{"compound": "CrNi₃", "space_group": "P4/mmm, No. 123", "system": "Co(Ni) defect (next to 12 Ni), substitution level 1/27", "method": "v2-sregTM", "remark": "doubtful", "total spin magnetic moment of the cell [Bohr magnetons]": 12.56}
{"compound": "As₂Ga₄PSb", "space_group": "Amm2, No. 38", "system": "V(Sb)⁰ defect, 32-atom supercell", "method": "r2SCAN", "total spin magnetic moment of the cell [Bohr magnetons]": 0.950}
{"compound": "CuAu-ordered copper indium disulfide", "space_group": "P4̄m2, No. 115", "system": "Cr(In) defect, substitution level 1/8", "method": "PBEsol", "total spin magnetic moment of the cell [Bohr magnetons]": 2.926, "maximum site-projected spin moment [Bohr magnetons]": 2.713}
{"compound": "BFN₂Sr₂", "space_group": "Pnma, No. 62", "system": "In(Sr) defect (9-fold site), substitution level 1/16", "method": "r2SCAN", "total spin magnetic moment of the cell [Bohr magnetons]": 1, "maximum site-projected spin moment [Bohr magnetons]": 0.154}
{"compound": "cubic boron nitride", "system": "Pt(B) defect, substitution level 1/27", "method": "LDA", "remark": "doubtful: the moment doesn't fit the electron count, so bands are partly filled on this k-mesh", "total spin magnetic moment of the cell [Bohr magnetons]": 0.653, "maximum site-projected spin moment [Bohr magnetons]": 0.166}
{"compound": "AgGaTe₂ (silver gallium ditelluride)", "space_group": "I4̄2d, No. 122", "system": "Rh(Ag) defect, substitution level 1/8", "method": "PBEsol", "remark": "doubtful: the moment doesn't fit the electron count, so bands are partly filled on this k-mesh", "total spin magnetic moment of the cell [Bohr magnetons]": 1.18, "maximum site-projected spin moment [Bohr magnetons]": 0.492}
{"compound": "Cl₂H₂MgO", "space_group": "Pnma, No. 62", "system": "Se(Cl) defect (4-fold site), doped with 12.5% selenium", "method": "v2-sregTM", "remark": "doubtful: the moment doesn't fit the electron count, so bands are partly filled on this k-mesh", "total spin magnetic moment of the cell [Bohr magnetons]": 0.676, "maximum site-projected spin moment [Bohr magnetons]": 0.374}
{"compound": "Al4AsSb3", "space_group": "P3m1", "system": "neutral Sb vacancy (site 2 of 3), 72-atom cell", "method": "LDA", "remark": "doubtful: the moment doesn't fit the electron count, so bands are partly filled on this k-mesh", "total spin magnetic moment of the cell [Bohr magnetons]": 0.672, "maximum site-projected spin moment [Bohr magnetons]": 0.032}
{"compound": "O₄Sc₂Zn", "space_group": "Fd3̄m, No. 227", "system": "Pb(Sc) defect, substitution level 1/8", "method": "r2SCAN+rVV10", "remark": "doubtful", "total spin magnetic moment of the cell [Bohr magnetons]": 0.250, "maximum site-projected spin moment [Bohr magnetons]": 0.051}
{"compound": "VTe4", "space_group": "Cccm", "system": "neutral Te vacancy, 30-atom cell", "method": "SCAN+rVV10", "remark": "doubtful: the moment doesn't fit the electron count, so bands are partly filled on this k-mesh", "total spin magnetic moment of the cell [Bohr magnetons]": 6.89, "maximum site-projected spin moment [Bohr magnetons]": 1.678}
{"compound": "CaCl₂ (calcium dichloride)", "space_group": "Pbcn, No. 60", "system": "Sc(Ca) defect, substitution level 1/8", "method": "PBEsol+SOC", "total spin magnetic moment of the cell [Bohr magnetons]": 0.999, "maximum site-projected spin moment [Bohr magnetons]": 0.716, "highest atom-resolved orbital moment m_L in absolute value [Bohr magnetons]": 0.005}
{"compound": "CaCl₆CsMn", "space_group": "C2, No. 5", "system": "Cuᵢ⁰ defect, 27-atom supercell", "method": "AM05", "remark": "doubtful: the moment doesn't fit the electron count, so bands are partly filled on this k-mesh", "total spin magnetic moment of the cell [Bohr magnetons]": 14.14, "maximum site-projected spin moment [Bohr magnetons]": 4.439}
{"compound": "Al₄Ga₂N₃P₃", "space_group": "Cm, No. 8", "system": "Fe(Ga) defect (4-fold site), substitution level 1/4", "method": "r2SCAN", "total spin magnetic moment of the cell [Bohr magnetons]": 5, "maximum site-projected spin moment [Bohr magnetons]": 3.582}
{"compound": "Al₂GeN₄Zn", "space_group": "I4̄2m, No. 121", "system": "Bi(Zn) defect, substitution level 1/5", "method": "HSE06", "remark": "doubtful", "total spin magnetic moment of the cell [Bohr magnetons]": 0.250, "maximum site-projected spin moment [Bohr magnetons]": 0.025}
{"compound": "Hf₅N₇VZr", "space_group": "R3m, No. 160", "system": "C(N) defect (site 5 of 7), doped with 4.76% carbon", "method": "GAM", "remark": "doubtful", "total spin magnetic moment of the cell [Bohr magnetons]": 4.314}
{"compound": "Cd₄CsP₃", "space_group": "P4/mmm, No. 123", "system": "V(P)⁰ defect (4-fold site), 32-atom supercell", "method": "PBEsol", "remark": "doubtful", "total spin magnetic moment of the cell [Bohr magnetons]": 0.427, "maximum site-projected spin moment [Bohr magnetons]": 0.033}
{"compound": "Br₆Ca₂Pb", "system": "S(Br) defect (next to 1 Ca and 2 Pb) in a sheet, substitution level 1/18", "method": "r2SCAN+rVV10", "total spin magnetic moment of the cell [Bohr magnetons]": 1, "maximum site-projected spin moment [Bohr magnetons]": 0.435}
{"compound": "Au₃MnPd₁₂", "space_group": "P4/mmm, No. 123", "system": "Zn(Pd) defect (site 5 of 5), substitution level 1/24", "method": "PBEsol", "remark": "doubtful", "total spin magnetic moment of the cell [Bohr magnetons]": 9.498}
{"compound": "I₄KRb₂Tl", "space_group": "P2/m, No. 10", "system": "V(I)⁰ defect (next to 1 K, 3 Rb and 2 Tl), 32-atom supercell", "method": "SOGGA", "total spin magnetic moment of the cell [Bohr magnetons]": 1.004, "maximum site-projected spin moment [Bohr magnetons]": 0.078}
{"compound": "CdCu₂S₄Si", "space_group": "Pmn2₁, No. 31", "system": "Br(S) defect (site 2 of 3), substitution level 1/16", "method": "r2SCAN+D3(BJ)", "total spin magnetic moment of the cell [Bohr magnetons]": 1, "maximum site-projected spin moment [Bohr magnetons]": 0.269}
{"compound": "BaF₈Fe₂", "space_group": "C2, No. 5", "system": "Cl(F) defect (site 2 of 4), substitution level 1/24", "method": "mBEEF", "total spin magnetic moment of the cell [Bohr magnetons]": 0.004, "maximum site-projected spin moment [Bohr magnetons]": 4.248}
{"compound": "O₄TaV", "space_group": "C2/m, No. 12", "system": "v(Ta)⁰ defect, 36-atom supercell", "method": "r2SCAN+rVV10", "total spin magnetic moment of the cell [Bohr magnetons]": 7, "maximum site-projected spin moment [Bohr magnetons]": 1.393}
{"compound": "Al₂CNb₃", "space_group": "P4₁32, No. 213", "system": "Cr(Nb) defect, doped with 8.33% chromium", "method": "LDA", "remark": "doubtful: the moment doesn't fit the electron count, so bands are partly filled on this k-mesh", "total spin magnetic moment of the cell [Bohr magnetons]": 0.887, "maximum site-projected spin moment [Bohr magnetons]": 0.884}
{"compound": "Ga₃InN₈Sc₄", "space_group": "P3m1, No. 156", "system": "V(N)⁰ defect (site 8 of 8), 48-atom supercell", "method": "rVV10", "remark": "doubtful: the moment doesn't fit the electron count, so bands are partly filled on this k-mesh", "total spin magnetic moment of the cell [Bohr magnetons]": 0.875, "maximum site-projected spin moment [Bohr magnetons]": 0.105}
{"compound": "monoclinic Cu₂S₃Si", "system": "Fe(Si) defect, substitution level 1/6", "method": "PBEsol", "total spin magnetic moment of the cell [Bohr magnetons]": 4, "maximum site-projected spin moment [Bohr magnetons]": 2.929}
{"compound": "Cd₂P₂Ra", "space_group": "I4/mmm, No. 139", "system": "V(P)⁰ defect, 25-atom supercell", "method": "mBJ", "total spin magnetic moment of the cell [Bohr magnetons]": 1, "maximum site-projected spin moment [Bohr magnetons]": 0.039}
{"compound": "chalcopyrite CuBSe2", "space_group": "I-42d", "system": "W substituting for Cu, 1 in 8", "method": "PBEsol", "total spin magnetic moment of the cell [Bohr magnetons]": 0.976, "maximum site-projected spin moment [Bohr magnetons]": 0.448}
{"compound": "LiH2AsOF6", "space_group": "Imma", "system": "Mn substituting for Li, 1 in 4", "method": "PBEsol", "total spin magnetic moment of the cell [Bohr magnetons]": 4, "maximum site-projected spin moment [Bohr magnetons]": 4.009}
{"compound": "cubic pyrochlore calcium pyrotantalate", "system": "Cu(Ta) defect, substitution level 1/8", "method": "r2SCAN+D3(BJ)", "remark": "doubtful: the moment doesn't fit the electron count, so bands are partly filled on this k-mesh", "total spin magnetic moment of the cell [Bohr magnetons]": 0.667, "maximum site-projected spin moment [Bohr magnetons]": 0.224}
{"compound": "orthorhombic copper metagermanate", "system": "Mg(Cu) defect, doped with 25% magnesium", "method": "MS-PBEl", "remark": "not the ground state", "total spin magnetic moment of the cell [Bohr magnetons]": 3, "maximum site-projected spin moment [Bohr magnetons]": 0.702}
{"compound": "SSe₃W₂", "space_group": "Pmm2, No. 25", "system": "As(Se) defect (site 1 of 3), substitution level 1/12", "method": "r2SCAN+rVV10", "remark": "doubtful: the moment doesn't fit the electron count, so bands are partly filled on this k-mesh", "total spin magnetic moment of the cell [Bohr magnetons]": 0.667, "maximum site-projected spin moment [Bohr magnetons]": 0.115}
{"compound": "Al4TiGeO10", "space_group": "Amm2", "system": "Si substituting for Al (site 2 of 2), 12.5% Si", "method": "r2SCAN", "total spin magnetic moment of the cell [Bohr magnetons]": 1, "maximum site-projected spin moment [Bohr magnetons]": 0.524}